[HSE06] monoclinic K3PuSb2Se6 in #12: theoretical E_gap = 2.0 eV
[r2SCAN+rVV10] tetragonal Rb4NpSe5 in #79, Np-237 Moessbauer spectrometry: neptunium isomer shift referenced to NpAl2 = -18 mm/s
[r2SCAN+rVV10 shifted to the HSE06 gap] triclinic C13H16N2O2S in #2: refractive index for 589 nm light polarised at an angle of 29° to the a-axis = 1.57, RI at 589 nm (vibration direction 25° from b) = 1.93, principal index of refraction at λ = 589 nm with vibration direction 39° from c = 2.15
[r2SCAN] Zr4PtAl in I422: Zr 4d partial density of states at the Fermi level per eV per Zr atom = 1.07, Pt 5d partial density of states at the Fermi level per eV per Pt atom = 0.26, Al 3p partial density of states at the Fermi level per eV per Al atom = 0.32
[r2SCAN] monoclinic Ti3In in #11: max. atomic-sphere spin moment m_s = 0.89 μ_B
[r2SCAN] Na2Sr2TeO6 in C2/m: average volume of sodium atoms by Bader partitioning = 9.8 Å3, average volume of strontium atoms by Bader partitioning = 17.9 Å3, average volume of tellurium atoms by Bader partitioning = 8.8 Å3, average volume of oxygen atoms by Bader partitioning = 18.5 Å3
[r2SCAN] orthorhombic MnFe5Al4 in #25: max. atomic-sphere spin moment m_s = 3.49 μ_B
[r2SCAN] Rh2B in Fdd2: mean atoms-in-molecules (AIM) charge on Rh = -0.06 e, mean atoms-in-molecules (AIM) charge on B = 0.13 e